{"formula": "LaAlO3", "sg": "I4/mcm", "case": "+3% shear strain between [110] and [001]", "xc": "r²SCAN", "E_strained − E_unstrained [meV per atom]": 4.150, "stress in shear [GPa]": 4.500}
{"formula": "Al₆N₅Sb", "sg": "Cm", "xc": "r²SCAN", "ρ [g/cm^3]": 3.837, "average nearest-neighbor distance [angstrom]": 1.953, "a-axis length [angstrom]": 12.44, "lattice constant b [angstrom]": 3.221, "unit-cell edge length c [angstrom]": 7.887, "interaxial angle β in the conventional cell [degrees]": 104.4}
{"formula": "MnFePdNi₅", "sg": "Amm2", "case": "-1.5% (001) biaxial strain", "xc": "GGA-PBE", "cell volume per atom [Å³/atom]": 12}
{"formula": "In₂GeSiO₇", "sg": "Cm", "case": "+3% (001) biaxial strain, out-of-plane dimension fixed", "xc": "GW (G0W0@PBE)", "calculated VBM–CBM gap [eV]": 3.7}
{"formula": "La2FeAlO6", "sg": "P4/mmm", "case": "at 10 GPa", "xc": "vdW-DF-cx", "total magnetic moment per atom [μB/atom]": 0.2}
{"formula": "simple cubic Bi", "sg": "Pm-3m", "xc": "LDA", "mean density of states in a window of roughly ±0.2 eV centred on EF [states/eV per atom]": 0.538}
{"formula": "La2NiTiO6", "sg": "P4/mmm", "case": "at 6 GPa", "xc": "PET-OMat-S (machine-learned potential)", "cell volume per atom [Å³/atom]": 12}
{"formula": "ScBiSe₂Te", "sg": "R3m", "xc": "PET-OMat-S+D3(BJ) (machine-learned potential)", "bulk modulus B0 [GPa]": 42}
{"formula": "Al", "experiment": "shear modulus = 26 GPa (fcc), Young's modulus = 68.9 GPa (fcc), C11 = 107 GPa (single crystal, 300 K), C12 = 61 GPa (fcc, single crystal, 298 K), C44 = 28 GPa (fcc), Poisson's ratio = 0.34 (pure, soft)", "xc": "SevenNet-l3i5 (machine-learned potential)", "Voigt–Reuss–Hill shear modulus [GPa]": 17.53, "polycrystalline Young's modulus (Hill) [GPa]": 48.82, "C11 [GPa]": 103.6, "C12 [GPa]": 62.04, "C44 [GPa]": 15.64, "ν (Hill average)": 0.393}
{"formula": "Ti₃C₂Al", "sg": "P6₃/mmc", "xc": "GGA-PBE", "mean density of states in a window of roughly ±0.4 eV centred on EF [states/eV per atom]": 0.327}
{"formula": "ordered InSe₀.₅S₀.₅", "sg": "P-6m2", "xc": "r²SCAN", "remark": "doubtful", "one-third of the trace of the high-frequency dielectric tensor": 6.915, "long-wavelength refractive index n∞ averaged over polarisation directions": 2.630}
{"formula": "HfO₂", "case": "sheet", "xc": "SevenNet-l3i5 (machine-learned potential)", "in-plane ⟨Y2D⟩ [N/m]": 141.8}
{"formula": "ordered Hg₀.₅Mg₀.₅S", "sg": "P3m1", "xc": "SevenNet-l3i5+D3(BJ) (machine-learned potential)", "cell volume per atom [Å³/atom]": 24}
{"formula": "Na₂AgInF₆", "sg": "Fm-3m", "xc": "GGA-PBEsol", "remark": "doubtful", "one-third of the trace of the high-frequency dielectric tensor": 2.517, "long-wavelength refractive index n∞ averaged over polarisation directions": 1.587}
{"formula": "Sn2GeSi", "sg": "R3m", "case": "+2.4% uniaxial strain along [11-20]", "xc": "GGA-PBE", "a-axis length [angstrom]": 4.306, "unit-cell edge length c [angstrom]": 21.54, "ρ [g/cm^3]": 4.794, "average nearest-neighbor distance [angstrom]": 2.613, "minimum first-shell distance around Ge [angstrom]": 2.574, "longest Ge bond length in the first coordination shell [angstrom]": 2.686}
{"formula": "AuGa2", "sg": "P4/mmm", "xc": "r²SCAN", "remark": "doubtful", "mean magnitude of the group velocity on the Fermi surface [10⁵ m/s]": 9.883}
{"formula": "PbAl2ZrO6", "sg": "R32", "xc": "SCAN", "calculated smallest direct gap [eV]": 3.182}
{"formula": "Cd₃TeO₆", "sg": "P2₁/c", "case": "+1% (001) biaxial strain", "xc": "GGA-PBEsol", "hole eff. mass (directional harmonic avg.) [m_0]": 1.437, "E_strained − E_unstrained [meV per atom]": 1.417, "avg. in-plane stress (+ = tension) [GPa]": 1.935}
{"formula": "InGaAlSb₃", "sg": "P3m1", "xc": "revTPSS", "formation enthalpy [eV atom⁻¹]": -0.1}
{"formula": "ordered Si₀.₃₇₅Ge₀.₆₂₅", "sg": "P-43m", "case": "+0.5% (001) biaxial strain", "xc": "LDA", "remark": "without LO-TO splitting", "highest optical phonon frequency at Γ [cm-1]": 407}
{"formula": "NaNbCl₆", "case": "sheet, +3% equibiaxial in-plane strain", "xc": "GGA-PBE", "electron affinity [eV]": 5.4}
{"formula": "TiVO₄", "sg": "Pmc2₁", "xc": "SevenNet-0 (machine-learned potential)", "cell volume per atom [Å³/atom]": 17}
{"formula": "Cs5Cl4I", "sg": "P4/mmm", "xc": "GGA-PBE", "remark": "doubtful", "hole eff. mass (directional harmonic avg.) [m_0]": 1.181}
{"formula": "SnGeGaSb₃Te₈", "sg": "Pm", "xc": "r²SCAN", "calculated VBM–CBM gap [eV]": 0.0}